DFT results

Compound, Space group, Case, Method, vL (polycrystal) [km s⁻¹], Transverse elastic wave velocity in the polycrystal [km s⁻¹], Debye temperature from elastic constants [K], expt.
Rh, Fm-3m, -, GFN1-xTB (tight binding), 5.089, 2.702, 371.1, "longitudinal speed of sound = 6 km/s, transverse speed of sound = 3470 m/s, Debye temperature = 480 K (low-temperature value)"
Ga2AlSbAs2, Imm2, -, DFT (PBEsol), 4.776, 2.736, 310.4, -
CdHg3Te4, P-43m, -, DFT (r2SCAN), 2.839, 1.369, 139.3, -
kappa-carbide AlCo3C, -, -, MACE-MPA-0 (machine-learned potential), 7.089, 3.785, 578.8, -
Hf4Pt7Ge6, Im-3m, -, PET-OMat-S (machine-learned potential), 3.526, 1.011, 133.4, -
MoTi, Pm-3m, on the lattice of NbTi, PET-OMAD-S (machine-learned potential), 4.342, 1.306, 173.2, -
open-framework Si (Si24), -, -, GFN1-xTB (tight binding), 7.689, 4.120, 476.7, "Si (Fd-3m): longitudinal speed of sound = 9050 m/s, or 9.05 km/s (average value), transverse speed of sound = 5.84 km/s (approximate); Si (diamond, Fd-3m): Debye temperature = 640 K (300 K)"
MoRuSi, F-43m, on the lattice of MoCoSi, PET-OMat-S (machine-learned potential), 7.345, 2.980, 414.7, -